First-principles data

According to r2SCAN+rVV10, the noncentrosymmetric orthorhombic Pca2₁ polymorph of Hf₀.₅Zr₀.₅O₂ ((111) film, in-plane biaxial strain -1%, a single quasi-random Hf₁₆Zr₁₆O₆₄ configuration) has a mean Born effective charge on Hf atoms of 5.25 e, a mean Born effective charge on Zr atoms of 5.34 e and a mean Born effective charge on O atoms of -2.65 e.